First-principles data

We ran DFT (r2SCAN) on Fe4 Ni1 Pd3 [I4/mmm, no. 139] and found that its calculated band gap is 0.00 eV.

When F3 Mn2 [F-43m, no. 216] is calculated with hybrid DFT (HSE06), the calculated band gap is 3.51 eV.

We ran DFT (r2SCAN) on Al5 Co4 Li1 Mn5 N20 P5 [I-4, no. 82] and found that its calculated band gap is 0.00 eV.

We ran r2SCAN+U+rVV10 on Bi2 Fe1 O5 [P1, no. 1] and found that its calculated band gap is 0.38 eV.

We ran hybrid DFT (HSE06) on Mg2 N5 O1 Sc3 Zr1 [Pm, no. 6] and found that its calculated band gap is 2.00 eV.

We ran DFT (r2SCAN) on Ca1 In2 O4 [Cmcm, no. 63] (no spin) and found that its calculated band gap is 2.36 eV. As measured, Ca1 In2 O4 (Pnma) has a band gap of 3.2 eV (powder, approximate, RuO2-loaded photocatalyst).

When B4 Li1 Na1 O7 [Fdd2, no. 43] is calculated with hybrid DFT (HSE06), the calculated band gap is 7.87 eV.

We ran r2SCAN+rVV10 on Ag3 Bi3 Ni1 Sc1 [Pmmn, no. 59] and found that its calculated band gap is 0.00 eV.

We ran GW (G0W0 from HSE06) on K8Pb2O7(O2) [P1] and found that its calculated band gap is 4.31 eV.

We ran DFT (r2SCAN) on RuB3 [P-3m1] and found that its calculated band gap is 0.00 eV.

When BaSn2O5 [C2/m] is calculated with DFT (r2SCAN), the calculated band gap is 0.74 eV.

We ran r2SCAN+rVV10 on La2GeTe4 [P21/m] and found that its calculated band gap is 0.00 eV.